* U3Ru2RhSn3 in P-6, #174: LDA (remark: doubtful: it includes the strain energy of another functional's geometry) mixing energy relative to URuSn and URhSn in the P31m structure 2.499 meV atom⁻¹